DFT results

Within HSE06, Ba$_{8}$S$_{7}$O [P$\bar{3}$m1, no. 164] is found to have a mixing enthalpy with respect to P63/mmc BaO and P63/mmc BaS of 56.94 meV/atom.

Ba2SO [Pnnm] was studied in PBEsol, where its mixing enthalpy with respect to P63/mmc BaO and P63/mmc BaS equals 104.7 meV/atom.